Compound & System & Method & Remark & Log10 of the uptake rate on Cu(111) over that on SiOCH (150 °C) & Log10 of the uptake rate on Cu(111) over that on SiOCH (250 °C) \\
\hline
clean Cu(111) vs. methylated amorphous SiO$_{2}$ as a proxy for SiOCH, with Si-CH$_{3}$ and OH densities of 2.8 and 1.4 nm⁻² & initial uptake of bis(cyclopentadienyl)ruthenium after the inhibitor butanethiol (100 Pa; a full layer wherever it stays), precursor supplied at 10 Pa & transition-state theory on r2SCAN+rVV10 (no better than guessing on published processes) & this method missed its lab check on sticking probabilities; first steps on ideal surfaces, not a film's selectivity; one patch of a glass that a learned potential made; the slab may have a lower form; this approach missed its lab check on selectivity; uptake on Cu(111) is rough; uptake on SiOCH may be too low & -32.4 & -27.0 \\